DFT results

monoclinic zirconia (P21/c), H_{i}-Cl_{O}, charge +2, on the O site with 3 Zr at 2.05 to 2.16 Å, atom: Zr with 6 O at 2.04 to 2.27 Å and 1 Cl at 2.68 Å, 2.7 Å from the defect
functional: r2SCAN meta-GGA
Zr Bader charge q (ground state): 2.63 e
defect-induced change in the Bader charge on zirconium: -0.03 e